Calculated properties

the (100) RbNa2NiO2 surface [I4/mmm, tetragonal] (6.9 Å film) was studied in r²SCAN (remark: doubtful: the reference from which the result counts may be unsound), where its surface energy equals 0.37 J/m2. the (110) La8PtAu2 surface [C2/m, monoclinic] (5.0 Å film) was studied in HSE06, where its density of states within about 0.2 eV of the Fermi level equals 0.955 states/eV per atom. Within MS0, the (010) MgLa2Pt2Al3 surface [Cm, monoclinic] (10.8 Å film) is found to have a density of states within about 0.2 eV of the Fermi level of 0.628 states/eV per atom. Within HSE06, Ag4Cu [Cmcm, orthorhombic] is found to have a density of states within about 0.2 eV of the Fermi level of 0.221 states/eV per atom.